{"compound": "a free-standing (011) film of 8 cation layers cut from polar orthorhombic (Pca21) HfO2", "system": "polar axis c, with 1 × (O replaced by N on the positive face and H⁺ added on the negative face) per 37 Å² cell", "method": "r2SCAN+rVV10", "remark": "not checked against measurements", "mean bond length of N bound to 4 cations (inside the film) [Å]": 2.13, "mean Bader charge of N bound to 4 cations (inside the film) [e]": -1.63}
{"compound": "Pca2_1 ZrO2 (111) slab in vacuum (5 cation layers)", "system": "[001] polar axis, 1 N per 46 Å² cell replacing O on the positive side, each paired with one H⁺ added to the negative side", "method": "r2SCAN+rVV10", "remark": "not checked against measurements", "mean bond length of N bound to 4 cations (inside the film) [Å]": 2.14, "mean Bader charge of N bound to 4 cations (inside the film) [e]": -1.64}